DFT results

formula, symmetry, theory, result
C₂₀H₂₂Br₂I₂N₈O₄S₂, P1̄, r²SCAN+rVV10, average Bader volume of Br 41.0 Å³
ScHf2Ni2, P4/mbm, r2SCAN, average Bader volume of Sc 13.0 Å³; average Bader volume of Hf 16.6 Å³; average Bader volume of Ni 20.0 Å³
Ba2Au5Sn3, Ibam, r2SCAN, average Bader volume of Ba 26.6 Å³; average Bader volume of Au 27.0 Å³; average Bader volume of Sn 23.2 Å³
Tl₃Cr₂SbSe₆, C2/m, r²SCAN+rVV10, average Bader volume of Tl 28.8 Å³; average Bader volume of Cr 11.2 Å³; average Bader volume of Sb 20.8 Å³; average Bader volume of Se 27.7 Å³
Y₂Rh₄Ge₃, Cmce, r2SCAN, average Bader volume of Y 14.5 Å³; average Bader volume of Rh 19.2 Å³; average Bader volume of Ge 15.5 Å³
Sc₅InGa₃, P6₃/mcm, r2SCAN, average Bader volume of Sc 13.1 Å³; average Bader volume of In 25.8 Å³; average Bader volume of Ga 30.9 Å³
Li3AuO2, P42/mnm, r2SCAN, average Bader volume of Li 3.1 Å³; average Bader volume of Au 30.5 Å³; average Bader volume of O 15.8 Å³
ordered Rb₀.₂Na₀.₈I, C2/m, r²SCAN+rVV10, average Bader volume of Rb 28.1 Å³; average Bader volume of Na 10.6 Å³; average Bader volume of I 57.5 Å³